First-principles data

amorphous In-Ga-Zn-O (In:Ga:Zn = 4:2:3), O atom (neighbours Ga at 1.90 Å (which has 3 O), In at 2.07 Å (5 O), In at 2.33 Å (6 O), In at 2.40 Å (5 O); 2.42 Å from the defect) at an O vacancy (charge 0; the missing O was bonded to 2 In and 1 Ga; nearest metals Ga at 1.6 Å, In at 1.8 Å, In at 1.9 Å, In at 3.1 Å and Ga at 3.3 Å), broadening of 1 eV, energy axis shifted so the ZnO peak matches experiment | r2SCAN with half a core hole (remark: not checked against measurements; a learned potential made the glass) | oxygen K-edge photoabsorption cross section at peak 1 of 4 1.05 Mb | oxygen K-edge photoabsorption cross section at peak 2 of 4 1.13 Mb | O K-edge NEXAFS cross section at the 3rd of 4 maxima 1.00 Mb | cross section at the 4th of 4 maxima in the O K-edge XANES 0.42 Mb
amorphous HfO2 surface bearing 6.7 OH groups per nm², reaction Hf(NMe2)4 → HfC8H24N4(H)* (in which the surface's O-H bond parts, with what it took from the surface in brackets; Hf(NMe2)4 = tetrakis(dimethylamido)hafnium) at a full inhibitor layer of 3-hexyne (bound by hexyne + H* → C6H11*; 2.5 per nm²), less one molecule per cell,, 1.19 nm² of surface per supercell | r2SCAN+rVV10 (remark: not checked against measurements; an unconfirmed saddle; one patch of a glass that a learned potential made) | ETS − E(separated reactants) -1.00 eV | ΔE‡ (from the adsorbed state) 0.03 eV | transition-state energy difference between the inhibited and uninhibited surfaces (inhibited − uninhibited, each at its best site) 1.46 eV
zinc-blende AlP (F-43m), Na-on-Al substitution (Na_Al) | HSE | nearest-neighbor Na-P distance (charge state +1) 2.70 Å | off-centre displacement of the Na atom at charge +1 0.75 Å | nearest-neighbor Na-P distance (charge state 0) 2.63 Å | off-centre displacement of the Na atom at charge 0 0.29 Å | nearest-neighbor Na-P distance (charge state -1) 2.57 Å | off-centre displacement of the Na atom at charge -1 0.24 Å
RhAl (Pm-3m), free-standing 1.47 nm thick (110) film, 7 atomic layers, 300 K, current along [001], by projection on atomic spheres | r²SCAN | fraction of the ballistic conductance carried by layer 1 from the top (Al/Rh) 21.8 % | fraction of the ballistic conductance carried by layer 2 from the top (Al/Rh) 13.6 % | fraction of the ballistic conductance carried by layer 3 from the top (Al/Rh) 10.0 % | fraction of the ballistic conductance carried by layer 4 from the top (Al/Rh) 9.3 %
gas-phase dissociative ionization e⁻ + SiCl(OMe)3 → Si(OMe)3 + Cl⁺ + 2 e⁻ | r2SCAN-D4//ωB97X-D3(BJ) (remark: not checked against measurements) | thermodynamic threshold energy at 0 K 18.06 eV
gas-phase ion-pair formation e⁻ + CoCp(C2H4) → Co(C2H4)⁺ + Cp⁻ + e⁻ | B2GP-PLYP-D3(BJ)//ωB97X-D3(BJ) (remark: not checked against measurements; spin-contaminated) | thermodynamic threshold energy at 0 K 7.77 eV
bare Ru(0001) surface, HfCl4 adsorbed on a full inhibitor layer of methanesulfonic acid (bound by MeSO3H → CH3SO3* + ½ H2; 5.7 per nm²), supercell area 1.57 nm², p_gas = 10 Pa | transition-state theory on rev-vdW-DF2//r2SCAN+rVV10 (remark: not checked against measurements; with estimated vibrations) | log10 θeq of the intact molecule at 250 °C, neglecting reactions -0.4
a 2-atom Co cluster on bare InP(110), lowest form found, including any reaction with the surface | r2SCAN+rVV10 (remark: this method missed its lab check; an atom lies within the surface; it reacts with the surface, and a lower structure may well be missing) | island binding energy per atom with respect to well-separated adatoms (> 0 if bound) 0.78 eV | E_bind per atom, free-atom reference (positive = stable) 3.74 eV